We ran anisotropic Eliashberg theory in PBEsol on Li3In2 [R-3m] and found that its critical temperature within the anisotropic Migdal–Eliashberg formalism is 0.0 K. We ran DFT-r2SCAN on ZrFeSi [Pnma] and found that its largest atomic magnetic moment is 2.35 Bohr magnetons, its magnetic polarization J is 0.51 T, its absolute DOS spin polarization at EF is 45 % and its energy of the lowest non-ferromagnetic order relative to the ferromagnetic state is 26 meV per magnetic atom. When OsPdAs4 [Fdd2] is calculated with r2SCAN+rVV10, the calculated Eg^dir is 0.54 eV. We ran r2SCAN, of the electrons alone, at long wavelengths on LiBO2 [I-42d] and found that its refr. index is 1.677 and its birefringence magnitude is 0.020. We ran DFT-r2SCAN on K3PdH3 [P4/mmm] and found that its electronic contribution to the dielectric constant from r2SCAN is 4.22. We ran r2SCAN+rVV10, from the Fermi surface on ordered CuTe0.25S0.75 [R-3m] and found that its direction-averaged plasma frequency is 3.86 eV. When Lu4(BO3)2(CO3)3 [C2/c] is calculated with r2SCAN, of the electrons alone, at long wavelengths, the refr. index is 1.714 and the birefringence magnitude is 0.149. We ran r2SCAN+rVV10 on ordered K0.5Na0.5Cl [Imma] and found that its atomic volume is 26.2 A^3/atom. We ran r2SCAN+rVV10 with independent particles and HSE06's gap, at long wavelengths on Rb2SBr6 [Fm-3m] (gap: HSE06, wavelength: 589, thickness: 500) and found that its index of refraction n(λ → ∞) at the independent-particle level is 2.44 and its independent-particle birefringence Δn in the long-wavelength limit is 0.000. When zinc silicate phase II is calculated with r2SCAN, of the electrons alone, at long wavelengths, the refr. index is 1.794 and the birefringence magnitude is 0.020. Experiment gives Zn2SiO4 (willemite, R-3) a refractive index of 1.69 (at 589 nm, single value). Experiment gives Zn2SiO4 (β) a size of the birefringence of 0.009 (at 589 nm). When CaCoSi [P4/nmm] is calculated with PBEsol with the coupling to phonons, the γ is 6.57 mJ/(mol K²). We ran r2SCAN+D4 on PICl6 [P-42_1m] and found that its atomic volume is 30.9 A^3/atom. We ran DFT-r2SCAN on PrAg2Zn [Fm-3m] and found that its volumetric mass density is 8.23 g/cm^3, its signed distance to the hull of all other phases (positive above) is 125 meV per atom and its N(EF) is 1.02 per eV per atom. We ran DFT-r2SCAN on cubic perovskite thallium cadmium fluoride and found that its magnetic moment is 0.00 μB per atom. When ordered Sn0.5Ge0.5O2 [I-4] is calculated with DFT-r2SCAN, the electron effective mass m* is 0.52 m_e. We ran DFT-r2SCAN on CsWAsO6 [P312] and found that its atomic volume is 16.7 A^3/atom.